Calculated properties

* Ba2HfTaO6 [Fm-3m]: r²SCAN+SOC (remark: doubtful) D(E) averaged from about 0.4 eV below to about 0.4 eV above EF 0.196 states/eV per atom
* ordered Si0.5Sn0.5 [Fmmm, orthorhombic]: PBEsol D(E) averaged from about 0.4 eV below to about 0.4 eV above EF 0.158 states/eV per atom
* ScZrTi2P2 [I4mm, tetragonal], neutral Ti vacancy defect, 30-atom cell: HSE06 D(E) averaged from about 0.4 eV below to about 0.4 eV above EF 0.501 states/eV per atom
* WCoNi2 [I-4m2, tetragonal]: AM05 D(E) averaged from about 0.4 eV below to about 0.4 eV above EF 0.824 states/eV per atom
* PtAg3Cu4 [Pmm2, orthorhombic], Pd-for-Cu substitution (site 1 of 4), 12.5% Pd: optB88-vdW D(E) averaged from about 0.4 eV below to about 0.4 eV above EF 0.321 states/eV per atom
* Sb3AsTe3 [C2/m, monoclinic], neutral Te vacancy defect (site 1 of 3), 42-atom cell: HSE06+D3(BJ) D(E) averaged from about 0.4 eV below to about 0.4 eV above EF 0.160 states/eV per atom
* Ti6IrPd [Pm-3, cubic], neutral Pd vacancy defect, 32-atom cell: r²SCAN D(E) averaged from about 0.4 eV below to about 0.4 eV above EF 1.344 states/eV per atom
* La2PdSi3 [Fmmm], neutral La vacancy (next to 4 Pd and 8 Si), 24-atom cell: r²SCAN+SOC D(E) averaged from about 0.4 eV below to about 0.4 eV above EF 0.357 states/eV per atom
* ZnAl [P4/mmm, tetragonal]: r²SCAN+SOC D(E) averaged from about 0.4 eV below to about 0.4 eV above EF 0.307 states/eV per atom
* Ta2CuAl5 [P4/mmm], neutral Cu vacancy, 32-atom cell: HSE06 D(E) averaged from about 0.4 eV below to about 0.4 eV above EF 0.388 states/eV per atom
* Cd4SnS3Te2 [Cm], neutral Cd vacancy (site 4 of 4), 30-atom cell: r²SCAN D(E) averaged from about 0.4 eV below to about 0.4 eV above EF 0.218 states/eV per atom
* La3ScPd12 [P4/mmm], neutral Pd vacancy (site 5 of 5), 32-atom cell: r²SCAN D(E) averaged from about 0.4 eV below to about 0.4 eV above EF 0.302 states/eV per atom